First-principles data

[r2SCAN] H at an interstitial site in amorphous In-Ga-Zn oxide (In:Ga:Zn = 2:1:1 at. ratio), defect charge -1, H bridging In and Ga at 1.84 and 1.89 Å respectively, H to nearest O 2.35 Å (remark: a learned potential made the glass; this method's wavenumbers just missed their lab check): ω_max of H (harmonic) = 1466 cm-1, q_Bader(H) = -0.45 e
[TASK on r²SCAN geometries] B-substituted 4H-SiC (P63mc, 2.08% of Si atoms replaced, dopant density 1.0×10²¹ cm⁻³), charge-neutral periodic doping, hexagonal site bonded to 4 carbon atoms, cell fixed to the undoped r2SCAN lattice, dopant site symmetry 3m, no spin-orbit interaction (remark: the same calculation in HSE06 missed its lab check; another form is close in energy, and other methods may prefer it): Drude optical mass parallel to c for the rigid valence bands of the undoped host with the same number of holes = 0.942 m0, m*_opt ⊥ c (rigid-band model of the undoped host at the same hole density) = 1.07 m0
[r²SCAN-D4//ωB97X-D3(BJ)] gas-phase dissociation hmds → (CH3)3SiN + SiMe3, parent molecule: bis(trimethylsilyl)aminyl radical (remark: not checked against measurements): bond cleavage energy at 0 K = 4.27 eV
[rev-vdW-DF2] Ta_6 on the α-cristobalite SiO2(101) surface, surface F concentration 4.9 nm⁻², most stable structure located, not reacted with the substrate (remark: the same calculation in r2SCAN+rVV10 missed its lab check; rests on an intact structure that is metastable against reacting with the surface): energy gain per atom on clustering of isolated adatoms (positive if clustering is favorable) = 5.13 eV, reaction energy for cluster(N) → cluster(N−1) + isolated adatom, all adsorbed = 6.19 eV, excess energy per atom relative to the bulk metal = 2.94 eV, binding energy per atom relative to free atoms (positive = bound) = 5.31 eV, energy required to break up into separate 4- and 2-atom clusters on the surface = 6.64 eV, energy required to break up into separate 3- and 3-atom clusters on the surface = 7.25 eV
[PBEsol] wurtzite Al0.75Sc0.25N with 8.33% Ga on the cation sublattice, (0001) film, +2% biaxial strain, Al32Sc12Ga4N48 SQS cell, homogeneous polarization switching via the h-BN-like structure: P_s = ΔP/2 along the c axis = 103.8 μC cm⁻²
[r2SCAN] interstitial H in amorphous In-Ga oxide (In:Ga = 3:1), 180-atom sample no. 7 (remark: a learned potential made the glass; the activation energy is too high, to judge by measurements): percolation threshold energy for long-range hopping above the most stable site, charge state +1 = 1.27 eV
[harmonic transition-state theory on r²SCAN+rVV10//rev-vdW-DF2] loss of one H atom from adsorbed CH3CHCHCH2 to the Ru(0001) surface, leaving CH2CHCHCH2* and H* (remark: the same calculation in rev-vdW-DF2 missed its lab check on barriers): log10(k_f/s⁻¹) at 200 °C = 11.8, log10(k_f/s⁻¹) at 300 °C = 11.9, log10(k_f/s⁻¹) at 400 °C = 12.0, 300 °C reverse rate constant per site at unit coverages, log10(k/s⁻¹) = 6.4
[PBEsol] Al-doped antipolar o-ZrO2 (Pbca), Al on 6.25% of cation sites, 1.56% compensating and 3.12% uncompensated V_O as fractions of O sites, stress-free, Zr30Al2O61 SQS supercell, one configuration (remark: not checked against measurements): minimum pseudocubic lattice parameter = 5.010 Å, middle pseudocubic lattice parameter = 5.045 Å, longest cell edge in the pseudocubic setting = 5.204 Å
[r2SCAN] low-density amorphous InGaZnO4 (4.75 g/cm³), In atom (with a share of the trapped electrons; neighbours O at 2.15, 2.22, 2.23 and 2.23 Å; nearest metal Ga at 2.71 Å; 5.23 Å from the defect) at an O vacancy holding one H (charge -1; as H on metal; the missing O was bonded to 2 Ga and 1 Zn; nearest metals Zn at 1.7 Å, Ga at 1.7 Å, Ga at 2.9 Å, Ga at 3.5 Å and In at 3.8 Å) (remark: such values missed their lab check, which had only other elements; a learned potential made the glass; metals trap two of the electrons, and in HSE06 such forms are almost never as stable as charge +1; the sign means little, as η is near 1): ¹¹⁵In NMR quadrupolar coupling parameter C_Q = 118 MHz, EFG asymmetry parameter η = 0.93
[r²SCAN+rVV10] Si(100)-2×1 with each dimer capped by one NH2 and one H and all NH2 aligned along one side of the row, etch step (*Si)2(*SiH)Si(NH2) + HCl(g) → (*Si)2SiCl(NH2) + *SiH2 (HCl breaking the Si-Si dimer bond), supercell cross-section 1.18 nm²: out-of-plane dipole change per cell at the transition state (relative to the surface before reaction, positive outwards) = -0.37 e Å, Hirshfeld charge of the reacting Cl in the TS = -0.23 e, Hirshfeld charge of the reacting H in the TS = -0.03 e, change in surface-normal dipole per cell with products adsorbed vs. the pre-reaction surface (outward positive) = 0.01 e Å
[PBEsol + Boltzmann transport with a constant relaxation time] In4IrSr (Pmma), r²SCAN geometry, b < c < a setting (remark: the same calculation in r2SCAN missed its lab check on Hall coefficients for a constant mean free path): weak-field ordinary Hall coefficient at 295 K with the magnetic field along the a axis = 10.1 ×10⁻¹⁰ m³/C, ordinary Hall coefficient R_0 at 295 K in a weak field parallel to b (negative for electron-like carriers) = 10.6 ×10⁻¹⁰ m³/C, weak-field ordinary Hall constant at 295 K for a c-axis field (positive if hole-like) = 6.79 ×10⁻¹⁰ m³/C, orientationally averaged weak-field ordinary Hall coefficient at 295 K = 9.15 ×10⁻¹⁰ m³/C
[ωB97M-V//r²SCAN+rVV10] hydroxylated α-Al2O3(0001), with 15.3 bridging OH per nm², reaction O-SiMe3* + Al2Me6 → O-Al2Me5* + SiMe4 (inhibitor's displacement; following O-H* + SiMe3(NMe2) → O-SiMe3* + HNMe2; the grafted Si is bonded to one O of the surface), 1.37 nm² cell (remark: not checked against measurements; other bonds change too): ΔE_rxn from the separated reactants to the separated products = -0.70 eV, E_rxn with the gaseous product still adsorbed, relative to the separated reactants = -1.31 eV, energy required to desorb the gaseous product = 0.61 eV
[PBEsol (partly with r²SCAN force constants) + T-matrix and Boltzmann transport] zinc-blende GaAs (F-43m), Mo on Ga's site, charge -1, no free-carrier scattering, 1e20 defects/cm³ (remark: the same calculation in r2SCAN missed its lab check on dopants that give free carriers; the defect's scattering is probably a little low; the change in the bonds probably reaches beyond the atoms calculated; from a small supercell, whose images affect the defect strongly; sensitive to a small gap between the defect's levels): average rate of phonon scattering by defects at 0.5 THz = 0.017 ns⁻¹, average rate of phonon scattering by defects at 1 THz = 0.30 ns⁻¹, average rate of phonon scattering by defects at 1.5 THz = 5.1 ns⁻¹, average rate of phonon scattering by defects at 2 THz = 46 ns⁻¹, average rate of phonon scattering by defects at 3 THz = 40 ns⁻¹, average rate of phonon scattering by defects at 4 THz = 6.2 ns⁻¹
[r²SCAN+rVV10] free-standing (111) slab of polar orthorhombic (Pca21) Hf0.5Zr0.5O2 with 5 cation layers, [001] polar axis, Hf and Zr on alternating atomic planes, coverage per 45 Å² of 2 OH⁻ (positive face) and 2 H⁺ (negative face) (remark: not checked against measurements; it may have no barrier to the lower form; only metastable): ⟨M–O⟩ bond length of 3-coordinated O at the positive polar (P⁺) termination = 2.16 Å, average q_Bader of O bound to 3 cations (P+ face) = -1.34 e, ⟨M–O⟩ bond length of 4-coordinated O at the positive polar (P⁺) termination = 2.18 Å, average q_Bader of O bound to 4 cations (P+ face) = -1.34 e, mean bond length ⟨d⟩ between OH and its 2 cation neighbours on the face with positive bound charge = 2.22 Å, mean q_Bader of OH bound to 2 cations (P+ surface) = -0.71 e
[HSE06] ferroelectric orthorhombic hafnium oxide, v_{O} defect, lowest-energy configuration for each charge state (remark: not checked against measurements): change in defect formation energy at -1.5% volumetric strain under hydrostatic deformation, charge state 0 = -46 meV, change in defect formation energy at +1.5% volumetric strain under hydrostatic deformation, charge state 0 = 38 meV, ΔE_form (-2% biaxial strain, (001) plane, q = 0) = -55 meV, ΔE_form (+2% biaxial strain, (001) plane, q = 0) = 3 meV, ΔE^f (q = 0, σ ∥ [100], ε = -1%) = -10 meV, ΔE^f (q = 0, σ ∥ [100], ε = +1%) = 4 meV
[r²SCAN+rVV10//rev-vdW-DF2] splitting of SiIN(CH3)2* into N(CH3)2* and SiI* on the C54-TiSi2(111) surface with silicon as the outermost layer (remark: the same calculation in rev-vdW-DF2 missed its lab check): forward activation barrier from the adsorbed reactant = 0.59 eV